At the RPBE level, asymmetric Σ75 boundary between bcc W grains with (3 4̄ 0) and (2 1̄1 10) boundary planes, misorientation 52.2°, with an interstitial C atom (site ranked 96 of 135 by stability with a machine-learned interatomic potential (1 = most stable), 0.66 solute atoms/nm²) (remark: not checked against measurements) shows a segregation energy E_seg, referenced to the lowest-energy site in bulk W (negative means segregation is favorable) of -0.76 eV.